* CuZn2ScSe4 (space group I-42m): DFT (PBE) lowest zone-center optical phonon frequency (negative if imaginary) 59.33 cm^-1
* Zn2SeTe (space group R3m): PET-OMAD-S+D3(BJ) (machine-learned potential) lowest zone-center optical phonon frequency (negative if imaginary) 41.14 cm^-1
* ZrW2 (space group Fd-3m), -1.2% biaxial strain in the (001) plane: DFT (PBE) lowest zone-center optical phonon frequency (negative if imaginary) 133.4 cm^-1
* ordered Mg0.5Zn0.5O (space group P4/mmm, #123), +3% biaxial strain in the (001) plane, other dimensions held: vdW-DF-cx lowest zone-center optical phonon frequency (negative if imaginary) 135.5 cm^-1
* molybdenum disulphide (MoS2), two-dimensional crystal: WC lowest zone-center optical phonon frequency (negative if imaginary) 284.1 cm^-1
* LiCuH2 (space group P4/mmm, #123): optB88-vdW lowest zone-center optical phonon frequency (negative if imaginary) -408.2 cm^-1
* SnSi3 (space group P3m1): DFT (PBEsol) lowest zone-center optical phonon frequency (negative if imaginary) 63.06 cm^-1
* L12 Pd3Sn (space group Pm-3m, #221), +1% uniaxial strain along [111]: DFT (PBE) lowest zone-center optical phonon frequency (negative if imaginary) 98.23 cm^-1
* ZrPdSi2 (space group Pmn21, #31): PET-OMat-S (machine-learned potential) lowest zone-center optical phonon frequency (negative if imaginary) 95.71 cm^-1
* ZrSn3S8 (space group R-3m, #166), -0.75% biaxial strain in the (0001) plane: DFT (PBE) lowest zone-center optical phonon frequency (negative if imaginary) -26.35 cm^-1
* ordered In0.5Sc0.5N (space group P3m1, #156): DFT (PBE) lowest zone-center optical phonon frequency (negative if imaginary) 120.1 cm^-1, average high-frequency dielectric constant 6.951, long-wavelength refractive index n_∞ averaged over polarisation directions 2.636
* germanium selenide (GeSe), two-dimensional crystal: optB86b-vdW lowest zone-center optical phonon frequency (negative if imaginary) 70.97 cm^-1